compound & symmetry & system & method & remark & result & experiment \\
\hline
Au & Im-3m & - & DFT (PBE) & - & computed band gap 0.00 eV & Au (Fm-3m): band gap = 0 eV (a metal, no gap) \\
Ge$_2$SbAuTe$_5$ & P3m1 & - & PET-OMAD-S (machine-learned potential) & - & V/N 26.5 Å³ per atom & - \\
RbAu & Pm$\bar{3}$m & - & DFT (PBEsol) & - & a-axis length 4.019 Å & a = 4.105 Å (CsCl type) \\
CaCo2Ge2 & I4/mmm & (101) surface, 11.1 Å film & DFT (PBE) & - & DOS within ~0.2 eV of E$_F$ 0.702 states/eV per atom & - \\
AuBe & P213 & - & r2SCAN+D3(BJ)-ATM & - & DOS within ~0.2 eV of E$_F$ 0.247 states/eV per atom & - \\
W$_3$MoS$_8$ & Pmm2 & point defect $\mathrm{Fe_{W}}$ (site 2 of 3), site fraction 1/6 & DFT (PBEsol) & doubtful: it includes the strain energy of another functional's geometry & substitution energy E$_{sub}$ 2.84 eV & - \\
antifluorite Na$_2$O & - & (111) surface plane, film 19.2 angstroms in thickness & HSE06@PBE & - & computed min. direct gap 3.060 eV & - \\
Si$_2$AsP & - & point defect $\mathrm{V_{As}}^{×}$ (site 3 of 3) in a sheet, supercell size: 36 atoms, reference: pure elements & DFT (PBE) & - & defect formation enthalpy ΔH$_f$ 2.67 eV & - \\